{"formula": "SiO₂ on (001) silicon (model 4)", "case": "Si dangling bond (backed by three Si, a model of the Pb1 centre) near the interface, located in Si, interface 2 at a distance of 0.8 Å", "xc": "HSE06", "remark": "one site in one model; one charge is only metastable; this method failed its lab check", "transition level above valence band of Si (+1/0) [eV]": -0.07, "transition level below conduction band of Si (+1/0) [eV]": 1.19, "transition level above valence band of amorphous SiO2 (+1/0) [eV]": 3.87, "transition level below conduction band of amorphous SiO2 (+1/0) [eV]": 3.60}
{"formula": "H interstitial near the interfaces of a HfO₂/SiO₂/Si(001) gate stack", "case": "Δz = 0.2 Å into Si from interface 1 (top (001) face, Si against SiO₂), 2 Si bonded in the +1 state, 1 Si in the -1 state", "xc": "HISS", "remark": "one site in one model; the same calculation in HSE06 missed its lab check", "transition level above valence band of Si (+1/0) [eV]": 0.83, "transition level above valence band of Si (0/-1) [eV]": 1.28}
{"formula": "silicon monovacancy near the interface of Si₃N₄ with the (001) face of silicon", "case": "1.1 Å into the Si from interface 2, at a site bonded to 2 N + 2 Si", "xc": "HSE06", "remark": "one site in one model; a metastable level; includes a wider rearrangement of the stack; this method missed its lab check", "transition level above valence band of Si (0/-1) [eV]": 0.52, "transition level below conduction band of Si (0/-1) [eV]": 0.61, "transition level above valence band of amorphous Si3N4 (0/-1) [eV]": 1.94, "transition level below conduction band of amorphous Si3N4 (0/-1) [eV]": 2.50}